Simulation summary

| formula | space group | system | theory | remark | result |
|---|---|---|---|---|---|
| WAl5 | P6322 | Cr substituting for W, 1 in 6 | MACE-MPA-0 (machine-learned potential) | - | ΔE_sub 0.86 eV |
| titanium molybdenum sulfide TiMo2S6 | Cm | bismuth on the molybdenum site (site 2 of 2), substituted fraction x = 1/6 | GFN1-xTB (tight binding) | doubtful: it relaxed to a cell whose proportions differ from the given one's by over 8% | N(E) within ~0.4 eV of E_F 0.525 states/eV per atom |
| intermetallic TiWMoAl | F-43m | (110)-oriented surface, 8.8 Å thick layer | rev-vdW-DF2 | doubtful: it includes the strain energy of another functional's geometry | surface energy 2.35 J/m2 |
| chromium zirconium sulfide Cr2ZrS4 | C2/m | - | DFT-HSE06 | - | calculated E_gap 0.00 eV |
| Mn5Co | P-62m | - | PET-OMat-S (machine-learned potential) | - | elastic constant C44 94.98 GPa; ν_VRH 0.269; polycrystalline longitudinal elastic wave velocity v_l 6.193 km/s; shear sound speed (polycrystalline) 3.480 km/s; Θ_D (elastic) 525.4 K |
| AgAu2CuGe8P8 | P2 | - | DFT-PBEsol | doubtful: the cell and its end members may not have kept one structure | ΔE_mix vs. P2/c AuAgGe4P4 and P2/c AuCuGe4P4 1.263 meV/atom |
| Rb3K2AgSb2 | R-3m | neutral Rb vacancy (next to 6 K, 2 Rb and 6 Sb), 32-atom cell | DFT (LDA) | doubtful: the moment doesn't fit the electron count, so bands are partly filled on this k-mesh | total spin moment m_s of the cell 0.691 μ_B; maximum atom-resolved spin moment 0.068 μ_B |
| Pt7Cu5 | P4mm | Ag substituting for Cu (site 3 of 5), 10% Ag | DFT-PBEsol | - | N(E) within ~0.4 eV of E_F 1.020 states/eV per atom |
| HfSe3TaTe | P3m1 | arsenic on the tellurium site, substituted fraction x = 1/4 | vdW-DF3-opt2 | - | N(E) within ~0.4 eV of E_F 0.359 states/eV per atom |
| intermetallic NbW | P4/nmm | (110)-oriented surface, 11.2 Å thick layer | DFT-HSE06 | - | N(E) within ~0.2 eV of E_F 0.895 states/eV per atom |
| intermetallic SrCa2Au3 | P4/mmm | - | r²SCAN+SOC | - | volume per atom 24.5 Å^3/atom |
| Pt3Se4Te2 | - | bismuth on the platinum site (next to 3 Se and 3 Te) in a sheet, substituted fraction x = 1/9 | DFT-r2SCAN | doubtful | IP 4.97 eV |
| Cd3HgS2Te2 | Amm2 | indium on the cadmium site (site 1 of 2), substituted fraction x = 1/12 | DFT-r2SCAN | - | length of lattice vector a 4.435 Å; cell length b 8.864 Å; length of lattice vector c 12.40 Å; average bond length at the dopant site (4 nearest neighbors) 2.696 Å; change in cell volume per atom 0.989 % |
| alpha-Ta2C | P-3m1 | Al substituting for Ta, 1 in 18 | PET-OMAD-S (machine-learned potential) | - | ΔE_sub 1.56 eV |
| zinc nitride | Ia-3 | arsenic on the nitrogen site (site 2 of 2), substituted fraction x = 1/16 | DFT-HSE06 | doubtful: it includes the strain energy of another functional's geometry | ΔE_sub 0.87 eV |
| tin selenide SnSe5 | C2/m | - | DFT (LDA) | doubtful: the gap is so narrow that the bands may be inverted | directionally averaged hole effective mass (harmonic mean) 0.479 m₀ |
| barium ruthenium nitride Ba3RuN3 | P63/m | - | r²SCAN+SOC | - | N(E) within ~0.4 eV of E_F 0.722 states/eV per atom |
| sodium thallium indium sulfide Na2TlInS4 | P2/m | zinc on the thallium site, substituted fraction x = 1/4 | DFT-r2SCAN | - | ΔE_sub 0.16 eV |
| palladium platinum silver oxide Pd2PtAgO6 | Cmmm | - | OFR2 | - | N(E) within ~0.4 eV of E_F 0.377 states/eV per atom |
| vacancy-ordered double perovskite Cs2TeBr6 | Fm-3m | Se substituting for Br, 1 in 24 | DFT-r2SCAN | - | ΔE_sub 2.27 eV |
| intermetallic Sr2CaAu | Pnma | (010)-oriented surface, 10.3 Å thick layer | DFT-HSE06 | - | calculated E_gap 0.00 eV |
| indium aluminum arsenide In7AlAs8 | Pmm2 | - | DFT-HSE06 | - | calculated maximum bandgap in the neighbourhood of the Fermi energy 0.621 eV; calculated HOMO-LUMO energy gap ΔE_HL 0.621 eV |
| intermetallic BaSrHgBi2 | Cmc21 | - | DFT (LDA) | doubtful: it includes the strain energy of another functional's geometry | heat of formation -0.82 eV per atom |
| Hf2ZrCoCu2Al3 | Amm2 | (010) surface, 5.6 Å film | HSE12s | - | N(E) within ~0.2 eV of E_F 0.556 states/eV per atom |